First-principles data

C$_{2}$F$_{6}$O [P2$_{1}$/m, No. 11] by HSE06+D3(BJ) → theoretical band gap 6.2 eV
C$_{3}$S$_{8}$ [P$\bar{1}$, No. 2], at a pressure of 6 GPa by HISS → theoretical band gap 1.9 eV
C$_{6}$H$_{9}$N$_{3}$Te$_{2}$ [P2$_{1}$, No. 4] by SCAN0 → theoretical band gap 2.7 eV
C$_{2}$H$_{6}$Br$_{2}$SSe [P2$_{1}$/c, No. 14], at a pressure of 0.5 GPa by rVV10 → theoretical band gap 1.9 eV